Computed values

1. LaYAl2O6 in P4/mmm, tetragonal, (1,1) superlattice: GGA-PBEsol mean electronic relative permittivity 4.772, onset of strong absorption (10 per μm) 4.626 eV, reflectance at 589 nm 15.03 %, refractive index at 589 nm 2.266, extinction coefficient at 589 nm 0.000, refractive index at 193 nm 2.688
2. CoNi3Se4 in P-43m, cubic: GGA-PBEsol lattice constant a 5.213 Å, density 6.458 g/cm³, mean distance to the nearest neighbour 2.290 Å, mean distance from Se to its 4 nearest neighbours 2.296 Å
3. TiGeO4 in Cmmm, orthorhombic, (1,1) superlattice: HSE06 hybrid DFT (remark: doubtful: two programs disagree under PBEsol) refractive index at 589 nm 2.167, extinction coefficient at 193 nm 0.816
4. Mg4Co2Zn3Cd3 in R-3m, rhombohedral, (1,1) superlattice: HSE06 hybrid DFT calculated band gap 0.0 eV
5. Cs3RbK2Bi2 in P3m1, trigonal: DFT-LDA calculated band gap 0.0 eV
6. AgAuGa2S4 in P2221, 2 + 2 superlattice: GGA-PBEsol (remark: doubtful: the gap is so narrow that the bands may be inverted) mean electron mass 0.07 m_e
7. Cu4Ge2Se3S3 in Pmm2, orthorhombic, (1,1) superlattice: GGA-PBEsol volume 20 Å³/atom
8. LiCoIrSi in F-43m, cubic, (1,1) superlattice: HSE06 hybrid DFT bulk modulus 223 GPa
9. SbInO3 in R3c, rhombohedral: DFT-LDA (remark: doubtful: it includes the strain energy of another functional's geometry) energy of formation -1.6 eV/atom
10. Li3AgH4S4 in P2, monoclinic: PET-OMat-S (machine-learned potential) energy of formation -0.6 eV/atom
11. Cr in Im-3m: r2SCAN meta-GGA density of states within about 0.4 eV of the Fermi level 0.680 states/eV per atom
12. MgYCuAs2 in P3m1, trigonal: r2SCAN meta-GGA hole mass (harmonic mean over directions) 0.240 m_e, shear modulus (Hill average) 44.55 GPa, Young's modulus (Hill average) 110.5 GPa, elastic constant C11 152.9 GPa, elastic constant C12 43.43 GPa, elastic constant C13 41.55 GPa
13. CaLaCu2Si2Ge2 in Amm2, orthorhombic, (1,1) superlattice: WC density of states within about 0.4 eV of the Fermi level 0.324 states/eV per atom
14. MnV2Mo in Immm, orthorhombic: PET-OMat-S (machine-learned potential) volume 13 Å³/atom
15. Cu2AlGaTe4 in I-4, tetragonal, (1,1) superlattice: HSE06 hybrid DFT volume 28 Å³/atom
16. Co2Ni3Pt3Al4 in Pm, monoclinic, (1,1) superlattice: GGA-PBEsol density of states within about 0.4 eV of the Fermi level 0.796 states/eV per atom, spin polarisation near the Fermi level -22.83 %, largest spin moment on one atom 0.974 μB
17. CVMo in P-3m1, trigonal, (2,2) superlattice: r2SCAN meta-GGA density 7.531 g/cm³, mean distance to the nearest neighbour 2.051 Å, lattice constant a 2.974 Å, lattice constant c 9.146 Å, mean distance from V to its 3 nearest neighbours 2.016 Å, mean distance from Mo to its 3 nearest neighbours 2.120 Å
18. Mg3ZnS4 in P-43m, cubic: HSE06 hybrid DFT energy of formation -1.4 eV/atom
19. AlGaN2 in R3m, 1 + 1 superlattice: MN12-L calculated band gap 3.2 eV
20. Sr3Pb3Sn2O2 in R-3m, 2 + 2 superlattice: r2SCAN meta-GGA energy of formation -1.0 eV/atom
21. MgCdS2 in I-42d, tetragonal: GW (G₀W₀@r²SCAN) calculated band gap 3.7 eV
22. Li2MnCl4 in Cmmm, orthorhombic: HSE06 hybrid DFT net moment 0.7 μB/atom
23. ZrNb2Mn in P4/mmm, tetragonal: PBEsol+DMFT largest lasting moment of a d shell in the paramagnet 0.254 μB, largest instantaneous moment of a d shell 1.879 μB, mass enhancement of the quasiparticles 1.157
24. MnCuCo4Sn2 in P4/mmm, tetragonal, (1,1) superlattice: HSE06 hybrid DFT (remark: doubtful: it relaxed to a cell whose proportions differ from the given one's by over 8%) net moment 1.4 μB/atom
25. Ba2ScBiN6 in P4/mmm, tetragonal, (2,2) superlattice: HSE06 hybrid DFT energy of formation 0.8 eV/atom
26. Cd2C3 in C2/m: GGA-PBEsol volume 15 Å³/atom
27. FePtNi2 in I-4m2, tetragonal: r2SCAN meta-GGA lattice constant a 3.670 Å, lattice constant c 7.277 Å, density 12.48 g/cm³, mean distance to the nearest neighbour 2.584 Å, mean distance from Fe to its 12 nearest neighbours 2.588 Å
28. TaSe2, atomically thin sheet, double layer, interlayer rotation 180°, Se–Se eclipsed across the interface: vdW-DF3-opt2 density of states within about 0.2 eV of the Fermi level 0.574 states/eV per atom
29. TiCoCu in Cmcm, orthorhombic: GGA-PBEsol volume 12 Å³/atom
30. TaNbN2 in Pmm2, orthorhombic, (1,1) superlattice: r2SCAN meta-GGA density 10.95 g/cm³, mean distance to the nearest neighbour 2.082 Å, lattice constant a 2.912 Å, lattice constant b 9.033 Å, lattice constant c 5.219 Å, mean distance from Ta to its 3 nearest neighbours 2.119 Å
31. PtAg3 in Pm-3m: TM (remark: doubtful) density of states within about 0.4 eV of the Fermi level 0.292 states/eV per atom
32. U2BiSbTe2 in P-4m2, 1 + 1 superlattice: AM05 calculated band gap 0.0 eV